Calculated properties

We ran r2SCAN ΔSCF on r2SCAN+rVV10 geometries on an N atom (bonded to 2 C and Sn; N-C 1.45 Å, N-Sn 2.07 Å) of intact adsorbed Sn(NMe2)4 on clean c-TaN(100) with a distorted structure (surface coverage 0.65 nm⁻²) (remark: its lab check passed, but had no case like this; the thin slab distorts; the surface is metastable, as it has a lower form; the slab is probably too thin, so it may be 0.4 eV off; at best metastable, as a reacted form is lower) and found that its initial-state N 1s chemical shift referenced to the substrate signal is -1.04 eV.
When an N atom (in C6H18N3Ti; bonded to 2 C and Ti; accepting an H bond from N; one of 2 alike) of the adsorbed product of the step N-Ti(NEtMe)3* + NH3 → N-Ti(NH2)(NEtMe)2* + HNEtMe (earlier: Ti(NEtMe)4 binds at N-H and loses NEtMe as HNEtMe) on TiN(111), with a full layer of NH in the places of the next N (coverage 1.08 per nm²) is calculated with r2SCAN ΔSCF on r2SCAN+rVV10 geometries (remark: its lab check passed, but had no case like this; an idealized termination; the product may have lower forms), the initial-state N 1s chemical shift referenced to the substrate signal is -0.56 eV.